Simulation summary

1. Sn<sub>3</sub>GeO<sub>8</sub> (Immm, #71): hybrid DFT (HSE06) computed electronic band gap 2.84 eV
2. Ag2HgGeTe4 (I-4): r2SCANh computed E<sub>g</sub> (direct) 0.60 eV, calculated density 6.45 g/cm³, ΔE vs. competing phases -13 meV per atom